According to r2SCAN, La3Ti4O12 (Pmm2) has a calculated band gap of 0.0 eV.